Calculated properties

| compound | space group | system | theory | remark | result |
|---|---|---|---|---|---|
| Sr2MgSe3 (strontium magnesium selenide) | Immm, No. 71 | at the lattice parameters of Ca2MgSe3 | PBEsol | - | median optical excitation energy 5.769 eV |
| Ba2AuInO4 | P4/mmm | - | HSE06 | doubtful: the result may have an error that comes from the set-up or the analysis | median optical excitation energy 8.602 eV |
| CaBiO2I | I4mm, No. 107 | - | PBEsol | - | median optical excitation energy 5.645 eV |
| YSbO2F2 | P-4m2, No. 115 | - | HSE06+BSE | - | median optical excitation energy 6.173 eV |
| PbBiO2I | I4mm, No. 107 | - | r2SCAN | - | median optical excitation energy 5.564 eV |
| NaCuAl2O4 (sodium copper aluminum oxide) | R-3m, No. 166 | 1/1 superlattice | CAM-B3LYP | - | median optical excitation energy 17.92 eV |
| K2HgTe2 (potassium mercury telluride) | I4/mmm, No. 139 | - | LDA | - | median optical excitation energy 4.119 eV; hole eff. mass (directional harmonic avg.) 0.627 m0 |
| Na2TiTeO6 | Fm-3m, No. 225 | - | mBEEF | - | median optical excitation energy 6.667 eV |